DFT results

When monoclinic TaOI$_2$Cl in C2/m is calculated with r2SCAN + SOC, the valence spin splitting is 0.00 meV, the valence spin splitting coefficient α is 0.00 eV Å, the conduction spin splitting is 0.00 meV and the conduction spin splitting coefficient α is 0.00 eV Å. When Mg2HgCdS4 in I-42m is calculated with r2SCAN + SOC, the valence spin splitting is 2 meV, the valence spin splitting coefficient α is 0.13 eV Å and the conduction spin splitting is 0.00 meV. We ran r2SCAN + SOC on monoclinic SnNTe in P2$_1$/c and found that its valence spin splitting is 0.00 meV, its valence spin splitting coefficient α is 0.00 eV Å, its conduction spin splitting is 0.00 meV and its conduction spin splitting coefficient α is 0.00 eV Å. We ran r2SCAN + SOC on RhLa6Cl11 in C2/m, #12 and found that its valence spin splitting is 0.00 meV, its valence spin splitting coefficient α is 0.00 eV Å, its conduction spin splitting is 0.00 meV and its conduction spin splitting coefficient α is 0.00 eV Å. When rhombohedral Rb$_4$KTl$_3$Cl$_8$ in R$\bar{3}$m is calculated with r2SCAN + SOC, the valence spin splitting is 0.00 meV, the valence spin splitting coefficient α is 0.00 eV Å, the conduction spin splitting is 0.00 meV and the conduction spin splitting coefficient α is 0.00 eV Å. When monoclinic SnB$_{12}$H$_{12}$ in C2/c is calculated with r2SCAN + SOC, the valence spin splitting is 0.00 meV, the valence spin splitting coefficient α is 0.00 eV Å, the conduction spin splitting is 0.00 meV and the conduction spin splitting coefficient α is 0.00 eV Å. When rhombohedral Ba$_8$RhAs$_3$Cl$_4$ in R$\bar{3}$m is calculated with r2SCAN + SOC, the valence spin splitting is 0.00 meV, the valence spin splitting coefficient α is 0.00 eV Å, the conduction spin splitting is 0.00 meV and the conduction spin splitting coefficient α is 0.00 eV Å. When C12H23PSe in P-1 is calculated with r2SCAN + SOC, the valence spin splitting is 0.00 meV, the valence spin splitting coefficient α is 0.00 eV Å, the conduction spin splitting is 0.00 meV and the conduction spin splitting coefficient α is 0.00 eV Å. When KAgHgBr6 in P1 is calculated with r2SCAN + SOC, the valence spin splitting is 28 meV, the valence spin splitting coefficient α is 0.22 eV Å and the conduction spin splitting is 11 meV. When orthorhombic Lu$_2$ZrO$_5$ in Cmcm is calculated with r2SCAN + SOC, the valence spin splitting is 0.00 meV, the valence spin splitting coefficient α is 0.00 eV Å, the conduction spin splitting is 0.00 meV and the conduction spin splitting coefficient α is 0.00 eV Å. We ran r2SCAN + SOC on Zn2TiO4 in C2/m and found that its valence spin splitting is 0.00 meV, its valence spin splitting coefficient α is 0.00 eV Å, its conduction spin splitting is 0.00 meV and its conduction spin splitting coefficient α is 0.00 eV Å. When triclinic C$_{17}$H$_{17}$ClN$_2$O in P$\bar{1}$ is calculated with r2SCAN + SOC, the valence spin splitting is 0.00 meV, the valence spin splitting coefficient α is 0.00 eV Å, the conduction spin splitting is 0.00 meV and the conduction spin splitting coefficient α is 0.00 eV Å. When monoclinic FrY(CO$_3$)$_2$ in C2/c is calculated with r2SCAN + SOC, the valence spin splitting is 0.00 meV, the valence spin splitting coefficient α is 0.00 eV Å, the conduction spin splitting is 0.00 meV and the conduction spin splitting coefficient α is 0.00 eV Å. We ran r2SCAN + SOC on cubic Rb$_4$BaU$_3$O$_{12}$ in Im$\bar{3}$m and found that its valence spin splitting is 0.00 meV, its valence spin splitting coefficient α is 0.00 eV Å, its conduction spin splitting is 0.00 meV and its conduction spin splitting coefficient α is 0.00 eV Å. When triclinic MgSnP$_2$O$_7$ in P$\bar{1}$ is calculated with r2SCAN + SOC, the valence spin splitting is 0.00 meV, the valence spin splitting coefficient α is 0.00 eV Å, the conduction spin splitting is 0.00 meV and the conduction spin splitting coefficient α is 0.00 eV Å. When FrLiCu2Cl4 in I222 is calculated with r2SCAN + SOC, the valence spin splitting is 1 meV and the conduction spin splitting is 0.00 meV. When orthorhombic TlAg$_2$AsS$_4$ in I222 is calculated with r2SCAN + SOC, the valence spin splitting is 0.00 meV and the conduction spin splitting is 45 meV. When rhombohedral Sr$_2$AuO$_2$F in R$\bar{3}$m is calculated with r2SCAN + SOC, the valence spin splitting is 0.00 meV, the valence spin splitting coefficient α is 0.00 eV Å, the conduction spin splitting is 0.00 meV and the conduction spin splitting coefficient α is 0.00 eV Å. We ran r2SCAN + SOC on cubic Rb$_6$BaCl$_8$ in Fm$\bar{3}$m and found that its valence spin splitting is 0.00 meV, its valence spin splitting coefficient α is 0.00 eV Å, its conduction spin splitting is 0.00 meV and its conduction spin splitting coefficient α is 0.00 eV Å. We ran r2SCAN + SOC on triclinic C$_{15}$H$_{17}$NO$_2$S in P$\bar{1}$ and found that its valence spin splitting is 0.00 meV, its valence spin splitting coefficient α is 0.00 eV Å, its conduction spin splitting is 0.00 meV and its conduction spin splitting coefficient α is 0.00 eV Å. When cubic TiSiO$_4$ in F$\bar{4}$3m is calculated with r2SCAN + SOC, the valence spin splitting is 0.00 meV and the conduction spin splitting is 0.00 meV. When orthorhombic CdZnS$_2$ in Pmc2$_1$ is calculated with r2SCAN + SOC, the valence spin splitting is 0.00 meV and the conduction spin splitting is 0.00 meV. When ZnGeF4 in P-1 is calculated with r2SCAN + SOC, the valence spin splitting is 0.00 meV, the valence spin splitting coefficient α is 0.00 eV Å, the conduction spin splitting is 0.00 meV and the conduction spin splitting coefficient α is 0.00 eV Å. We ran r2SCAN + SOC on monoclinic C$_{10}$H$_{22}$N$_4$S$_2$ in P2$_1$/c and found that its valence spin splitting is 0.00 meV, its valence spin splitting coefficient α is 0.00 eV Å, its conduction spin splitting is 0.00 meV and its conduction spin splitting coefficient α is 0.00 eV Å. When trigonal NaPbInCl$_6$ in P$\bar{3}$1c is calculated with r2SCAN + SOC, the valence spin splitting is 0.00 meV, the valence spin splitting coefficient α is 0.00 eV Å, the conduction spin splitting is 0.00 meV and the conduction spin splitting coefficient α is 0.00 eV Å. We ran r2SCAN + SOC on Rb3V5O14 in P31m and found that its valence spin splitting is 0.00 meV and its conduction spin splitting is 0.00 meV. When C18H20N4O6 in P-1 is calculated with r2SCAN + SOC, the valence spin splitting is 0.00 meV, the valence spin splitting coefficient α is 0.00 eV Å, the conduction spin splitting is 0.00 meV and the conduction spin splitting coefficient α is 0.00 eV Å. When KLiHg2Br6 in R-3 is calculated with r2SCAN + SOC, the valence spin splitting is 0.00 meV, the valence spin splitting coefficient α is 0.00 eV Å, the conduction spin splitting is 0.00 meV and the conduction spin splitting coefficient α is 0.00 eV Å. When beta-InSe in P63/mmc is calculated with r2SCAN + SOC, the valence spin splitting is 0.00 meV, the valence spin splitting coefficient α is 0.00 eV Å, the conduction spin splitting is 0.00 meV and the conduction spin splitting coefficient α is 0.00 eV Å. We ran r2SCAN + SOC on monoclinic Li$_4$GaTaO$_6$ in C2 and found that its valence spin splitting is 17 meV, its conduction spin splitting is 5 meV and its conduction spin splitting coefficient α is 0.16 eV Å. We ran r2SCAN + SOC on tetragonal Ag$_2$GaSbSe$_4$ in I$\bar{4}$ and found that its valence spin splitting is 72 meV, its conduction spin splitting is 0.00 meV and its conduction spin splitting coefficient α is 0.15 eV Å. We ran r2SCAN + SOC on C8H8Cl2N4Pd in P-1 and found that its valence spin splitting is 0.00 meV, its valence spin splitting coefficient α is 0.00 eV Å, its conduction spin splitting is 0.00 meV and its conduction spin splitting coefficient α is 0.00 eV Å.